Calculated properties

When Al4CuScGe2 (space group R-3m) (shear strain of +1.2% between the [0001] and [11-20] directions) is calculated with hybrid DFT (HSE06), the calculated band gap is 0.0 eV.
When Bi2SbS4 (space group Imma) (uniaxial strain ∥ [100]: +1%) is calculated with BEEF-vdW, the calculated band gap is 0.0 eV.
We ran hybrid DFT (HSE06) on ZrBi2Ag2O4Se2 (space group I4/mmm) (under biaxial strain of -0.75% in the (001) plane) and found that its calculated band gap is 1.4 eV.
We ran DFT (r2SCAN) on Cu3RuCa2O6 (space group C2/m) (cell parameters taken from Ca2RuAg3O6) and found that its calculated band gap is 0.0 eV.
When PdNiBaP4 (space group I-4m2) is calculated with DFT (r2SCAN), the calculated band gap is 0.0 eV.
When Rh4Mo (space group I4/mmm) is calculated with hybrid DFT (HSE06), the calculated band gap is 0.0 eV.
We ran hybrid DFT (HSE06) on Sc2Pd2Pb (space group P4/mbm) (-1.5% biaxial strain in the (110) plane) and found that its calculated band gap is 0.0 eV.
When Al6AgRhRu2 (space group Amm2) is calculated with DFT (LDA), the calculated band gap is 0.0 eV.
When AuCs3Ge4 (space group Pmmn) (uniaxial strain ∥ [010]: -0.5%) is calculated with DFT-PBEsol, the calculated band gap is 0.9 eV.
When Zr2HfS5Te (space group P1) (under biaxial strain of +2% in the (001) plane, other dimensions fixed) is calculated with HSE06+D3, the calculated band gap is 1.6 eV.
When krypton (space group Im-3m) is calculated with DD-r2SCANH, the calculated band gap is 12.2 eV. Experiment gives Kr (solid, Fm-3m) a band gap of 11.6 eV (single crystal).
When C2N4O4Se3 (space group C2/c) is calculated with DFT (LDA), the calculated band gap is 1.1 eV.